{"compound": "Ge5C3", "space_group": "P-43m", "method": "MACE-MPA-0 (machine-learned potential)", "incompressibility [GPa]": 178}
{"compound": "InGa2Bi3", "space_group": "I-4m2", "method": "PET-OMat-S (machine-learned potential)", "incompressibility [GPa]": 33}
{"compound": "Cd3Hg3SeS2Te3", "space_group": "Cm", "method": "PET-OMat-S (machine-learned potential)", "incompressibility [GPa]": 38}
{"compound": "Sc2InGaO6", "space_group": "R3", "method": "SevenNet-l3i5 (machine-learned potential)", "incompressibility [GPa]": 172}
{"compound": "Na2Li4CdCl8", "space_group": "I4/mmm", "method": "DFT-PBE", "incompressibility [GPa]": 24}
{"compound": "InAlGa2O6", "space_group": "R3", "method": "MACE-MPA-0+D3(BJ) (machine-learned potential)", "incompressibility [GPa]": 197}
{"compound": "CuAu-ordered CGSe", "method": "PET-MAD-S 1.6 (machine-learned potential)", "incompressibility [GPa]": 65, "experimental value": "CuGaSe2 (chalcopyrite, I-42d): bulk modulus = 71 GPa"}
{"compound": "Ba2CaPbO", "space_group": "P4/mmm", "method": "PBE+D3(BJ)", "incompressibility [GPa]": 40}
{"compound": "ordered Ta0.5Nb0.5Te4", "space_group": "P422", "method": "DFT (LDA)", "incompressibility [GPa]": 46}
{"compound": "InGaAl2S6", "space_group": "Cm", "method": "PET-OMAD-S (machine-learned potential)", "incompressibility [GPa]": 66}
{"compound": "TiBiScRuO6", "space_group": "R3", "method": "SevenNet-l3i5 (machine-learned potential)", "incompressibility [GPa]": 142}
{"compound": "ordered In0.5Ga0.5Se", "space_group": "R3m", "method": "PBE+D3(BJ)", "incompressibility [GPa]": 29}
{"compound": "MgZnSiGeO6", "space_group": "R3", "method": "rigid-ion Morse (force field)", "incompressibility [GPa]": 193}
{"compound": "PdNiGeSi", "space_group": "Pmn21", "method": "DFT-PBE", "incompressibility [GPa]": 139}
{"compound": "3C-carborundum", "space_group": "F-43m", "method": "DFT (LDA)", "incompressibility [GPa]": 229, "experimental value": "bulk modulus = 210 GPa (cubic, polycrystal, 293 K)"}
{"compound": "Ag4Mg2Ge2Te7S", "space_group": "P1", "method": "PET-MAD-S 1.6+D3(BJ) (machine-learned potential)", "incompressibility [GPa]": 41}
{"compound": "TaNb2Si6", "space_group": "C222", "method": "PET-OMat-S (machine-learned potential)", "incompressibility [GPa]": 175}
{"compound": "Ga3PAsSb", "space_group": "Imm2", "method": "MACE-MPA-0 (machine-learned potential)", "incompressibility [GPa]": 60}
{"compound": "AlIn3Sb3As", "space_group": "R3m", "method": "MACE-MPA-0 (machine-learned potential)", "incompressibility [GPa]": 46}
{"compound": "Cs6O2ICl", "space_group": "P-6m2", "method": "SevenNet-l3i5 (machine-learned potential)", "incompressibility [GPa]": 14}
{"compound": "Sn2GeSeTe2", "space_group": "P3m1", "method": "DFT-PBEsol", "incompressibility [GPa]": 44}
{"compound": "Fe2CoPd", "space_group": "P4/mmm", "method": "PET-OMat-S (machine-learned potential)", "incompressibility [GPa]": 170}
{"compound": "BaTa2O6", "space_group": "Pbam", "method": "DFT-PBEsol", "incompressibility [GPa]": 133}
{"compound": "CuSnAs2", "space_group": "I-42d", "method": "MACE-MPA-0 (machine-learned potential)", "incompressibility [GPa]": 60}
{"compound": "GaAl4As4P", "space_group": "I-4", "method": "SevenNet-l3i5+D3(BJ) (machine-learned potential)", "incompressibility [GPa]": 77}
{"compound": "Ti2N2O", "space_group": "Cmc21", "method": "DFT-PBEsol", "incompressibility [GPa]": 104}
{"compound": "Ta3Hf2C5", "space_group": "Cm", "method": "MACE-MPA-0 (machine-learned potential)", "incompressibility [GPa]": 238}
{"compound": "MnFeAlGaF10", "space_group": "Cm", "method": "DFT-PBE", "incompressibility [GPa]": 91}
{"compound": "FeNi4", "space_group": "Immm", "method": "PET-OMat-S (machine-learned potential)", "incompressibility [GPa]": 181}
{"compound": "AlGa2B3P6", "space_group": "Cm", "method": "DFT-PBE", "incompressibility [GPa]": 103}
{"compound": "Zn3SeTe2", "space_group": "Imm2", "method": "MACE-MPA-0 (machine-learned potential)", "incompressibility [GPa]": 48}
{"compound": "zinc-blende gallium mononitride", "space_group": "F-43m", "method": "revPBE", "incompressibility [GPa]": 175, "experimental value": "GaN (hexagonal, P63mc): bulk modulus = 210 GPa (Voigt average of measured single-crystal stiffnesses)"}